First-principles data

crystal & symmetry & system & theory & remark & result \\
\hline
rhombohedral BaMgO$_6$Sn$_2$ & R3 & - & r²SCAN & doubtful: two programs disagree under PBEsol & hole eff. mass (directional harmonic avg.) 2.751 m_e \\
Co2RuAl4 & R3m & - & r²SCAN & - & volume 13.6 Å³ per atom \\
tetragonal BaCuMg & P4/nmm & +1% (001) biaxial strain & GGA-PBEsol & - & DOS within ~0.2 eV of E$_F$ 0.779 states/eV per atom; average in-plane normal stress (+ tensile, − compressive) 0.139 GPa \\
tetragonal Ba$_4$Ga$_2$GeIr$_4$Si & I4mm & - & r²SCAN & - & DOS within ~0.4 eV of E$_F$ 0.526 states/eV per atom \\